DFT results

Al2In3P3Sb2 (Cm) by DFT (PBEsol) → energy relative to the composition-weighted average of In5P3Sb2 and Al5P3Sb2 in their Cm forms 9.743 meV per atom